First-principles data

r2SCAN gives Au2Ge2Bi (I4/mmm) a states at Fermi level with spin-orbit coupling of 0.34 per eV per atom.
r²SCAN+rVV10 gives Ba2Sr4Sb3F2 (I4/mmm) a shear modulus of 23.1 GPa, a Young's modulus of 58.0 GPa, a Poisson ratio of 0.26, a density of 4.89 g/cm³, a hydrostatic bulk modulus of 39.7 GPa and a universal anisotropy index of 0.26.
r²SCAN+rVV10 gives Rb2CeAcS4 (P2/m) a net magnetic moment of 0.12 μB/atom.
r²SCAN+U shifted to the HSE06 gap gives MnFe2Ti3(PO4)6 (P1) a theoretical onset above band gap of 0.31 eV, an onset of direct absorption at 10 per μm of 4.41 eV, a direct absorption at 589 nm of 0.00 per μm and an efficiency of an ideal solar cell 0.5 μm thick by direct absorption of 9.6 %.
r²SCAN+rVV10 gives HoI2Cl (C2/m) an electron mass within layers of 1.2 m_e, an electron density of states mass of 2.7 m_e, an effective density of conduction states at 300 K of 1.1e+20 per cm³, a distance to the next conduction band of 0.05 eV, a hole mass of 1.1 m_e and a hole mass within layers of 1.3 m_e.
r2SCAN gives Na2CaBiH (P4/mmm) a mean Bader basin volume (Na) of 10.1 Å³, a mean Bader basin volume (Ca) of 16.0 Å³, a mean Bader basin volume (Bi) of 61.1 Å³ and a mean Bader basin volume (H) of 15.4 Å³.
r2SCAN predicts that Y7Ag3 (P63mc) has a theoretical band gap of 0.00 eV.
r2SCAN predicts that MgPt2 (Pnma) has an interband ε2 (3 eV) of 12 and an interband ε2 (5 eV) of 5.4.
r2SCAN predicts that HfNiIr (P63/mmc) has a unscreened plasma energy of free electrons of 4.43 eV, a least unscreened plasma energy over polarisations of 4.21 eV, a lowest plasmon of 15.47 eV, a sunlight absorbed by an opaque piece of 46 %, a daylight through a 10 nm film of 22 % and a width of hyperbolic range of 0.00 eV.
r2SCAN predicts that Na2LiIrO4 (P2/m) has a Neel temperature of 49 K, a mean field temperature of 72 K, a Curie Weiss temperature of -24 K, a magnon bandwidth of 30 meV, a fastest magnon speed of 8.1 km/s and a slowest magnon speed of 3.2 km/s.
HSE06 predicts that KAgNpBr6 (P-31c) has a theoretical band gap of 2.37 eV.
r2SCAN gives Ru-99 Moessbauer spectrometry of Ba4Ru3PoO12 (C2/m) a mean isomer shift against Ru metal of -0.27 mm/s.
r2SCAN predicts that LiBaNb2O6F (I-4m2) has a volume of 14.1 Å³/atom.
HSE06 gives Na6H5F (C2/m) a theoretical band gap of 5.23 eV.
r²SCAN+rVV10 gives Sn2AsSe (I41/amd) a states at Fermi level with spin-orbit coupling of 0.35 per eV per atom.
r2SCAN gives Au4ZnGa2 (R-3m) a unscreened plasma energy of free electrons of 7.86 eV, a least unscreened plasma energy over polarisations of 7.42 eV, a lowest plasmon of 11.10 eV, a plasmonic quality −ε1/ε2 at 633 nm of 0.85, a sunlight absorbed by an opaque piece of 21 % and a daylight through a 10 nm film of 23 %.
r2SCAN predicts that ZnGaAl2 (P63/mmc) has a nearest neighbours (Zn–Al) of 2.74 Å and a nearest neighbours (Ga–Al) of 2.81 Å.
r2SCAN gives Y4IrSe3 (Cmmm) a bulk modulus of 71 GPa.
r2SCAN gives Ba2HfTiN4 (P4mm) a shear modulus of 46.5 GPa, a Young's modulus of 122 GPa, a Poisson ratio of 0.32, a density of 6.83 g/cm³, a hydrostatic bulk modulus of 107 GPa and a universal anisotropy index of 1.7.
r2SCAN gives CaMg4Ga2 (Cmmm) a colour CIELAB (L*) of 85, a colour CIELAB (a*) of 1, a colour CIELAB (b*) of -2 and a colour CIELAB (C*) of 2.
r2SCAN predicts that Y2MnO2Se2 (C2/m) has a net magnetic moment of 0.00 μB/atom.
r²SCAN+U gives La2NiPdO6 (C2/m) (remark: elastically unstable) an elastic constant (C44) of 47.9 GPa, an elastic constant (C55) of 79.9 GPa, an elastic constant (C66) of 18.8 GPa, an elastic constant (C15) of -9.6 GPa, an elastic constant (C25) of -25.8 GPa and an elastic constant (C35) of -14.8 GPa.
r2SCAN gives Li4ZrTiO6 (C2) a volume of 9.6 Å³/atom.
r2SCAN gives Sc2Hf3Zr2 (C2/m) an elastic constant (C46) of 3.2 GPa.